Simulation summary

* Ta7VC8 in P-1, neutral carbon vacancy defect (site 3 of 4), 32 atoms/cell: r2SCAN+SOC average DOS within approximately ±0.4 eV of the Fermi level 0.348 states/eV per atom
* PdAuCu2Sn2 in Imma: OFR2 (remark: doubtful) average DOS within approximately ±0.4 eV of the Fermi level 0.356 states/eV per atom
* Sr2Rh4AgSb3 in P-4m2, substitutional gold impurity at the rhodium site (site 1 of 3), 1 out of 16: HSE06 average DOS within approximately ±0.4 eV of the Fermi level 0.530 states/eV per atom
* Ca2AgGa3Ge4 in C222, substitutional tin impurity at the gallium site (4-fold site), 1 out of 9: r2SCAN average DOS within approximately ±0.4 eV of the Fermi level 0.280 states/eV per atom
* Zr2RuRh in Amm2: r2SCAN average DOS within approximately ±0.4 eV of the Fermi level 0.487 states/eV per atom, Hill-averaged shear modulus GH 58.77 GPa, Young's modulus E in the Hill approximation 158.8 GPa, ν (Hill average) 0.351, polycrystalline P-wave velocity 5.335 km/s, transverse acoustic velocity vT in polycrystalline form 2.555 km/s
* LaAg8Te6 in R-3, substitutional antimony impurity at the silver site (7-fold site), 1 out of 16: mBEEF average DOS within approximately ±0.4 eV of the Fermi level 0.075 states/eV per atom
* SrZn5 in P6/mmm, substitutional gallium impurity at the zinc site (6-fold site), 1 out of 30: r2SCAN+SOC average DOS within approximately ±0.4 eV of the Fermi level 0.347 states/eV per atom
* Be12Au in I4/mmm, substitutional palladium impurity at the gold site, 1 out of 4: PBEsol average DOS within approximately ±0.4 eV of the Fermi level 0.216 states/eV per atom